Task: estimate the r2SCAN shifted to the HSE06 gap result for DyO8P2Tb [I-4m2].
Answer: zero-frequency electronic refractive index 1.74, optical permittivity ε_opt 3.01, optical constant n at 589 nm 1.75, birefringence Δn at long wavelengths 0.073, double refraction for 589 nm light 0.076 and Abbe number V_d 73

Q: What does r2SCAN+U shifted to the HSE06 gap give for As2CoO4 [P42/m]?
A: The zero-frequency electronic refractive index is 1.99, the optical permittivity ε_opt is 3.95, the optical constant n at 589 nm is 2.04, the birefringence Δn at long wavelengths is 0.096, the double refraction for 589 nm light is 0.106 and the Abbe number V_d is 24.

Task: estimate the r2SCAN shifted to the HSE06 gap result for AsF8H2Tl [C2/m].
Answer: zero-frequency electronic refractive index 1.47, optical permittivity ε_opt 2.16, optical constant n at 589 nm 1.48, birefringence Δn at long wavelengths 0.041, double refraction for 589 nm light 0.042 and Abbe number V_d 55

Q: What does r2SCAN+U shifted to the HSE06 gap give for Cr3MgO24S6 [R3]?
A: The zero-frequency electronic refractive index is 1.94, the optical permittivity ε_opt is 3.78, the optical constant n at 589 nm is 1.83, the birefringence Δn at long wavelengths is 0.050, the double refraction for 589 nm light is 0.691 and the optical absorption edge at 1 μm⁻¹ (direct transitions only) is 1.44 eV.

Task: estimate the r2SCAN+rVV10 shifted to the HSE06 gap result for C30H34Co2N4O8 [P-1].
Answer: zero-frequency electronic refractive index 1.69, optical permittivity ε_opt 2.84, optical constant n at 589 nm 1.71, birefringence Δn at long wavelengths 0.170, double refraction for 589 nm light 0.187 and Abbe number V_d 35

Q: What does r2SCAN+rVV10 shifted to the HSE06 gap give for Cl10MgO6P4 [P-1]?
A: The zero-frequency electronic refractive index is 1.64, the optical permittivity ε_opt is 2.69, the optical constant n at 589 nm is 1.66, the birefringence Δn at long wavelengths is 0.031, the double refraction for 589 nm light is 0.033 and the Abbe number V_d is 52.

Task: estimate the r2SCAN shifted to the HSE06 gap result for CaCeLi6O6 [P-31c].
Answer: zero-frequency electronic refractive index 1.78, optical permittivity ε_opt 3.18, optical constant n at 589 nm 1.82, birefringence Δn at long wavelengths 0.032, double refraction for 589 nm light 0.036 and Abbe number V_d 33

Task: estimate the r2SCAN+rVV10 shifted to the HSE06 gap result for C16H19ClO2S [P-1].
Answer: zero-frequency electronic refractive index 1.74, optical permittivity ε_opt 3.03, optical constant n at 589 nm 1.78, birefringence Δn at long wavelengths 0.271, double refraction for 589 nm light 0.312 and Abbe number V_d 26